Calculated properties

[DFT (r2SCAN)] CHf [Fm-3m], Hf-site Al: net Bader charge of aluminum = 2.42 e, magnetic moment on the Al atom = 0 μB, trace of the relaxation volume tensor = -3.8 Å3, shortest aluminum-carbon distance = 2.30 angstrom
[r²SCAN molecular dynamics] rearranged form of bare monoclinic HfO2(001), then modified (added HCl: 0.9 per nm²), recoil ejection of H from the surface, T = 0 K, cell area A = 1.06 nm², E_recoil = 5.566 eV, outward and ⊥ surface, outermost H bound to 1 surface O, single trajectory: instantaneous restoring force experienced by H at time 1.82 fs = 5.73 eV/Å, instantaneous restoring force experienced by H at time 4.69 fs = 2.24 eV/Å, instantaneous restoring force experienced by H at time 9.85 fs = 0.47 eV/Å, instantaneous restoring force experienced by H at time 17.45 fs = 0.06 eV/Å
[r²SCAN+rVV10] initially bare C-type (bixbyite) In2O3(111) after HCl adsorption to a surface coverage of 10.1 per square nanometer, removal of one surface atom as H2O(g), 1.78 nm^2 surface supercell (remark: not checked against measurements; a rebuilt layer, which a real surface needn't reach; an upper bound): lowest-energy removal cost among the sites examined, any ligands taken off the surface = 1.27 eV
[DFT (r2SCAN)] GaN (P63mc) with Mn on 2.78% of the Ga sites (1.2×10²¹ cm⁻³), periodic array of neutral dopants, at the undoped r2SCAN lattice, site symmetry 3m, no spin-orbit coupling (remark: not checked against measurements): Mn share of the CB edge = 0.5 %, spin splitting at the bottom of the conduction band (E_minority − E_majority) = 0.021 eV
[RPBE//rev-vdW-DF2] Ni(dmap)2 adsorbed on Al/Ni-terminated NiAl(110) precovered with 4.9 Al(CH3) per nm², 1.64 nm² cell, dmap: 1-dimethylamino-2-propoxide (remark: the same calculation in rev-vdW-DF2 missed its lab check on clean surfaces; the layer rearranges into a higher form than its reference, and a lower one may exist; an adsorbed state may be short-lived): surface binding energy of the adsorbate, Eb (negative if bound) = 1.89 eV, E_ads − E_ads(clean surface), positive if weaker = 2.18 eV
[DFT-LDA] antipolar orthorhombic (Pbca) HfO2 doped with 6.25 cat.% Tb, charge-compensated by oxygen vacancies on 1.56% of the O sites, stress-free, Hf30Tb2O63 SQS supercell, one configuration (remark: not checked against measurements): min(apc, bpc, cpc) = 4.983 angstrom, second-longest pseudocubic lattice parameter = 5.025 angstrom, longest edge of the pseudocubic cell = 5.192 angstrom
[harmonic transition-state theory on optB88-vdW//rev-vdW-DF2] the reaction SiH3CH3* → CH3* + SiH3* on Ru/Si-terminated CsCl-type RuSi(110) precovered with 7.2 Cl per nm², 0.97 nm² cell (remark: the same calculation in rev-vdW-DF2 missed its lab check on clean surfaces' barriers; the surface itself rearranges; the layer rearranges into a higher form than its reference, and a lower one may exist; the barrier may be too high, as the path starts above the reactants' lowest state): log10 kb (s⁻¹ per site, unit coverages) at 300 °C = 2.8
[HISS] zinc-blende SZn, Zn-site Co, net magnetization 3 μB (q = 0), 2 μB (q = -1) (remark: such values missed their lab check): Franck–Condon shift dFC in charge state 0, from the geometry of charge state -1 = 0.28 eV, Huang–Rhys factor in charge state 0, starting from the geometry of charge state -1 = 11, effective phonon energy ħΩ in charge state 0, along the 0/-1 configuration coordinate = 21 meV, Franck–Condon shift dFC in charge state -1, from the geometry of charge state 0 = 0.27 eV, Huang–Rhys factor in charge state -1, starting from the geometry of charge state 0 = 11, effective phonon energy ħΩ in charge state -1, along the 0/-1 configuration coordinate = 21 meV
[PBEsol on r²SCAN+rVV10 geometries] ferroelectric Pca2_1 Hf0.5Zr0.5O2(001) film sandwiched between W(110) electrodes under short-circuit conditions, 8 cation planes thick, ordered alloy, bcc W strained to fit the film, abrupt single-domain model, polarization counted from cubic fluorite, with 1/2 O removed and 1/2 N added for each outermost cation at its top interface, polarized away from the top interface (remark: not checked against measurements): out-of-plane E-field in the film (negative if depolarizing) = 2.3 MV/cm
[binary-encounter-Bethe (BEB) theory on Hartree-Fock orbitals with an ωB97M-V threshold] gaseous Mg(SiMe3)Cl, name: chloro(trimethylsilyl)magnesium (remark: not checked against measurements): E(σ_max) for electron-impact ionization = 65 eV
[LAK on r²SCAN+rVV10 geometries] 2H-MoTe2 (P63/mmc) substitutionally doped with titanium to 5.4×10²⁰ cm⁻³ (4.17% of the molybdenum sites), bulk, neutral dopants in a periodic supercell, pristine r2SCAN+rVV10 lattice constants, C2v site symmetry, SOC neglected (remark: not checked against measurements; another form is close in energy, and other methods may prefer it): total moment μ_tot per dopant = 2 μB, Ti local moment = 0.16 μB, contribution of Ti's neighbours to the magnetic moment = -0.10 μB
[HSE06 ΔSCF on r²SCAN+rVV10 geometries] α-cristobalite SiO2(101) with 2.4 OSiMe3 and 2.4 OH per nm², N atom (in a molecule with no bond to the surface; bonded to H and 2 C) of intact adsorbed imidazole, coverage 0.61 per nm² (remark: its lab check passed, but had no case like this; one of several forms of this termination): BE(N 1s) relative to E_vac of the surface prior to adsorption (single-line experimental calibration) = 406.01 eV
[rev-vdW-DF2] atomic oxygen occupying a subsurface interstice of the stepped Ir(211) facet, least tightly bound of 11 adsorbed O per cell (15.1 per nm²), incorporated at its most favorable site up to 2.15 Å into the slab, with the others kept on the surface: greatest distance moved by a host atom under the combined influence of the cell's O atoms = 1.07 angstrom, host-lattice strain energy per cell due to all O atoms = 6.40 eV
[ωB97M-V/SMD//B3LYP-D4] second intermediate in the aqueous cleavage of the Si-O bond of Si(OH)2F-OSi(OH)3 (a cluster model of SiO2) by acid hydrolysis with H3O⁺, 4 further explicit waters, etchant at 1 mol/L, associative path; at this point: adduct: Wiberg bond index (WBI) for the Si-O bond to the departing group = 0.55, central Si atomic charge (IAO) = 1.93 e, partial charge on the leaving oxygen from intrinsic atomic orbital analysis = -1.05 e
[hybrid DFT (HSE06)] interstitial H near the interfaces of the HfO2/SiO2 stack on Si(110), 0.1 Å into the Si from interface 1, the upper (110) face of Si against SiO2, bonded to 1 O at charge +1, bonded to 1 Si at charge -1 (remark: one site in one model; shallow levels aren't counted; its depth differs with its charge): most stable defect charge state with the Fermi energy at the top of the silicon valence band = 1 e, stable charge state at the Si CBM = -1 e
[DD-PBE0 on HSE06 geometries] monoclinic O2Zr, O-site F complexed with O-site C, charge 0, spin 1/2, on the O site with 4 Zr at a mean 2.21 Å and the O site with 3 Zr at a mean 2.09 Å, about C1 symmetry, nucleus: Zr with 6 O at 2.08 to 2.26 Å and 1 C at 2.27 Å, 2.27 Å from the atom with the most spin (remark: this charge is never the stable one; the isotropic part lacks core polarization): b(⁹¹Zr) (axial hf coupling, A∥ = a + 2b) = -7.72 MHz
[DFT (PBEsol)] amorphous Si3N4 surface carrying 4.3 × 10¹⁴ NH2/cm² and 4.3 × 10¹⁴ NH/cm², band of the rock of NH2 bonded to Si (4 modes per cell) at the reacting site after the step N-H* + SiMe3(NMe2) → N-SiMe3* + HNMe2, supercell cross-section 1.2 nm² (remark: not checked against measurements; one small patch, and a learned potential made the glass; the product may have lower forms; rough, from few k-points): sum of the two in-plane components of the infrared intensity per cell = 500 km/mol
[rev-vdW-DF2] solid Co2(C11H28Si4)(CO)6 (C11H28Si4 has SMILES C#C[Si]([Si](C)(C)C)([Si](C)(C)C)[Si](C)(C)C), Pbca molecular crystal, 8 f.u. per primitive cell: mean Co–C bond distance = 1.863 angstrom, mean bridged Co···Co interatomic distance = 2.457 angstrom, closest intermolecular H···H contact = 2.22 angstrom, minimum intermolecular C–H distance = 2.81 angstrom, minimum intermolecular O–C distance = 3.17 angstrom, minimum intermolecular Co–O distance = 4.09 angstrom
[DFT (PBEsol)] single tungsten adatom at a close-packed step of Ta(110) (remark: the same calculation in r2SCAN+rVV10 missed its lab check on barriers): upper-terrace diffusion barrier (hopping) = 0.735 eV, activation energy for adatom hopping along the foot of the step = 0.682 eV, activation energy for hopping down over the step edge, starting at the upper edge = 2.482 eV, step-edge (Ehrlich–Schwoebel) barrier for interlayer hopping, descent saddle minus terrace saddle = 1.604 eV, energy barrier for an adatom at the upper step edge to descend by exchange with a step-edge atom = 0.295 eV, Ehrlich–Schwöbel barrier via atomic exchange (saddle-point energy at the step minus that on the terrace) = -0.583 eV
[PBEsol + Kubo-Greenwood] Mo [Im-3m], Cl randomly substituted for Mo, concentration of 3.0 per 100 host sites, no thermal vibrations, isotropic average: residual electrical resistivity = 27.7 uOhm cm, residual electrical resistivity normalized by defect concentration = 9.2 μΩ cm per % of sites
[optB88-vdW//rev-vdW-DF2] the reaction HCl* → Cl* + H* on Al-terminated γ-TiAl(110) precovered with 11.0 Cl per nm², 1.37 nm² cell (remark: the same calculation in rev-vdW-DF2 missed its lab check on clean surfaces' barriers; the layer has a lower arrangement that the search missed; the surface itself rearranges; counts from the reactant's rearranged layer; the top may be too high, as its layer is in a higher form than the reactant's; may include a further rebuilding of the surface; the layer is metastable): saddle-point energy with respect to the gaseous reactant = 2.18 eV, change in apparent activation energy relative to the clean surface, both measured from the gas phase = 2.37 eV
[RPBE] P at the coincidence interface of Ru(0001) with Ti(0001), one solute atom per 1.01 nm², matched at 16:13 surface cells, rotated by 13.9°, Ti strained by 2.2% and 2.2% (remark: the same calculation in r2SCAN missed its lab check; an idealized interface, with no sites tried inside the Ti; a lower structure may exist; the conductor would break within itself first): change in ideal work of separation per segregant atom, Rice-Wang thermodynamic model, segregant on the Ru fracture surface (negative if embrittling) = -1.00 eV
[hybrid DFT (HSE06)] an O vacancy with added N near the interface of amorphous HfO2 on amorphous InGaZn4O7, 0.9 Å into the amorphous InGaZn4O7 from interface 2 (remark: one site in one model; a nearby site is lower; a lower state of another sort isn't counted; a lower structure may be missing; includes a wider rearrangement of the stack; not checked against measurements): binding energy of N relative to a free N atom (positive if bound), Fermi level at the VBM of amorphous InGaZn4O7 = 10.94 eV
[binary-encounter-Bethe (BEB) theory on G0W0 levels//ωB97X-D3(BJ)] gaseous CF3OCHF2, name: difluoromethyl trifluoromethyl ether (remark: this method missed its lab check): peak electron-impact total ionization cross section (TICS) = 10.3 Å²
[PBEsol on r²SCAN geometries] amorphous Al2O3 between TaN(001) electrodes with 4.8 more O per nm², N vacancy (in the electrode's outer plane; nearest its centre are Ta at 1.8 Å, Ta at 2.2 Å and Ta at 2.2 Å) in a stack (remark: atoms' shifts narrowly missed their lab check; one small model of the interface; the stack has a lower, rebuilt form): defect-induced initial-state ΔEB(O 1s) for one atom at a distance of 3.0 Å from the defect center = 0.10 eV, defect-induced initial-state ΔEB(N 1s) for one atom at a distance of 3.0 Å from the defect center = -0.13 eV, initial-state N 1s binding-energy shift caused by the defect (mean over 2 atoms 3.1 Å from the defect's centre, the 4th highest in value of 4 sorts there) = -0.23 eV, defect-induced N 1s core-level binding energy shift (initial-state approximation, single atom at 3.1 Å from the defect centre, 3rd highest in value of 4 groups there) = -0.17 eV, initial-state N 1s binding-energy shift caused by the defect, mean over 2 atoms 3.1 Å from the defect's centre, the 2nd highest in value of 4 sorts there = -0.01 eV, initial-state ΔBE(N 1s) due to the defect (single atom, highest ΔBE of 4 site types 3.1 Å from defect center) = 0.20 eV
[rev-vdW-DF2] *NH3 + *I → *NH2 + *HI on ScSi(010) (Sc/Si-terminated, cell axes c < a < b) (remark: a lower path, on which other bonds change too, may exist): TS N···H distance (bond cleavage) = 3.31 angstrom, TS H···I distance (bond formation) = 1.68 angstrom, modulus of the imaginary harmonic frequency of the transition structure on a rigid slab = 62 cm^-1, q_ads(TS), net Bader charge = -0.79 e, zero-point energy correction to the forward activation energy = -0.23 eV
[DFT (r2SCAN)] alpha-Al2O3, Al-site Mo, net magnetization 2 μB (q = +1), 3 μB (q = 0): mass-weighted structural difference ΔQ = (Σ mi ΔR_i²)^½ between charge states +1 and 0 = 0.89 amu^½ Å, largest atomic displacement between the +1 and 0 charge states = 0.07 angstrom
[DFT (r2SCAN)] amorphous In-Ga-O with In:Ga = 1:2, O atom (neighbours Ga at 1.88 Å (which has 4 O), Ga at 1.90 Å (4 O), Ga at 1.91 Å (4 O); 2.08 Å from the defect) at an O vacancy (charge +2; the missing O was bonded to 3 Ga; nearest metals Ga at 2.0 Å, Ga at 2.1 Å, Ga at 2.2 Å, In at 3.2 Å and Ga at 3.7 Å) (remark: not checked against measurements; a learned potential made the glass; includes a lasting rearrangement of the glass; without the cell's charged background, about 0.2 eV higher per unit of positive charge; with the core hole its sign may differ): O 1s binding energy shift without final-state effects, relative to the O average in the defect-free film = 1.13 eV, O 1s binding energy shift without final-state effects, relative to the same atom in the absence of the defect = 1.37 eV
[DD-PBE0 on HSE06 geometries] Ge-I, Pt at a substitutional site, at the measured lattice, charge -1, spin 1/2, about Cs symmetry, nucleus: Ge with 4 Ge at 2.45 Å, 6.26 Å from the atom with the most spin, mean of 2 alike (remark: sensitive to the k-mesh): integrated spin magnetization in the atom's Voronoi volume = 0.011 electrons
[optB88-vdW//rev-vdW-DF2] reaction Co(CH3N(CH2)CH2CH2N(CH3)CH3)* → Co* + CH3N(CH2)CH2CH2N(CH3)CH3* on Al/Co-terminated CoAl(110) precovered with 2.2 I per nm², cell cross-section 0.91 nm^2 (remark: the same calculation in rev-vdW-DF2 missed its lab check on clean surfaces' barriers; the barrier may be too high, as the path starts above the reactants' lowest state; only an estimate, as no saddle converged; the clean surface's value is doubtful): change in apparent activation energy relative to the clean surface, both measured from the gas phase = 0.09 eV
[RPBE//rev-vdW-DF2] dissociation of Ta(NH2)I4* into Ta(NH2)I3* and I* on N-terminated ε-TaN(10-11): transition-state energy relative to the adsorbed reactant = 0.05 eV
[DFT (r2SCAN)] Si vacancy near the interface of a SiO2 layer on 4H-SiC(1-100), 1.0 Å from interface 1 inside the 4H-SiC, coordinated by 3 C and 1 O (remark: one site in one model; one charge is only metastable; the defect moves or rebonds away from this site; includes a wider rearrangement of the stack; its rebonding leaves an atom further out short of a bond; the same calculation in HSE06 missed its lab check): trap energy ET − EV for the -1/-4 transition, with EV of 4H-SiC = 3.22 eV